First-principles data

When the gas-phase ion-pair formation e⁻ + Ru(CO)4(NCMe) → Ru(CO)3(NCMe)⁻ + CO⁺ + e⁻ (NCMe: acetonitrile) is calculated with ωB97M-V//ωB97X-D3(BJ) (remark: not checked against measurements; far from the other functionals), the thermochemical threshold energy at 0 K is 14.78 eV.
When O vacancy near the amorphous HfO₂/amorphous InGaZn₄O₇ interface (6.7 Å into the amorphous InGaZn4O7 from interface 1, total charge 0, reaction: the O vacancy + H2 → 2 H on its cations) is calculated with r2SCAN+rVV10 + transition-state theory with a kT/h prefactor (remark: one path at one site in one model; not checked against measurements), the log10 of the zero-point-corrected forward rate per second (at 125 °C) is -4.6, the log10 of the zero-point-corrected forward rate per second (at 400 °C) is 2.8, the log10 of the zero-point-corrected reverse rate per second (at 125 °C) is 5.2 and the log10 of the zero-point-corrected reverse rate per second (at 400 °C) is 8.6.
When dissociative electron attachment to gas-phase SiF₃(OAc) yielding F⁻ and SiF₂(OAc) is calculated with ωB97M-V//ωB97X-D3(BJ) (remark: not checked against measurements), the thermochemical threshold energy at 0 K is 3.67 eV.
When an ordered alloy formed by replacing 1 out of every 8 Ga atoms with B in GaAs [F-43m, cubic] (neutral Ga₇BAs₈ supercell, space group F-43m, uniaxial tension along [111], all other stress components relaxed) is calculated with r2SCAN, the distance between the B-As neighbours that the load stretches most (at 10% tensile strain) is 2.934 Å.
When Ir-site Ti at the (111) ISF in Ir [Fm-3m, cubic] is calculated with r2SCAN, the Bader charge of Ti (on the site nearest the fault plane) is 1.61 e, the distance from Ti to its nearest atom (on the site nearest the fault plane) is 2.69 Å, the Bader charge of Ti (far from the fault) is 1.61 e, the distance from Ti to its nearest atom (far from the fault) is 2.698 Å and the relaxation volume (far from the fault) is 0.4 Å³.
When the O-loss channel forming Sb(OH)₂⁻ in DEA to gaseous SbO(OH)₂ is calculated with ωB97M-V//ωB97X-D3(BJ) (remark: not checked against measurements), the thermochemical threshold energy at 0 K is 2.19 eV.
When the aqueous oxidation of the Si-Si bond of Si(OH)3-SiH3 (a cluster model of silicon) by H2O2 with F⁻ (3 further explicit waters, etchant at 1 mol/L, its parts already together, an alternative to the lowest path found, multistep oxidation) is calculated with ωB97M-V/C-PCM//B3LYP-D4 (remark: this method missed its lab check), the Gibbs energy barrier at 25 °C (largest rise from the reactants or any minimum reached first) is 75.6 kJ/mol.
We ran r2SCAN+rVV10 on a Pca2_1 HfO₂ (101) slab in vacuum (8 cation layers) (polar axis ∥ c, double-sided H₂O adsorption at 1 per 36 Å² per face) (remark: not checked against measurements; it may have no barrier to the lower form; sensitive to the arrangement of H; only metastable) and found that its vacuum level at the polarization's positive face minus that at its negative face is -2.26 eV and its change in ionisation energy from the bare film (from the bulk band edge, mean of both faces) is 0.23 eV.